Calculated properties

| crystal | method | remark | log10(k$_f$/s⁻¹) at 200 °C | log10(k$_f$/s⁻¹) at 300 °C | log10(k$_f$/s⁻¹) at 400 °C |
|---|---|---|---|---|---|
| the reaction CCCC* → CCC* + C* on Si-terminated NbSi2(10-12) | harmonic transition-state theory on RPBE//rev-vdW-DF2 | the surface itself rearranges | -2.7 | 0.2 | 2.2 |